DFT results

| Compound | Symmetry | Functional | Remark | E_form [eV per atom] | experimental value |
|---|---|---|---|---|---|
| MgGa2 | P63/mmc | optB88-vdW | doubtful: it includes the strain energy of another functional's geometry | -0.12 | MgGa2 (phase not stated): formation enthalpy = -27.72 kJ/mol, or -0.09575 eV/atom (derived from measured fusion and liquid mixing enthalpies, fusion and mixing calorimetry) |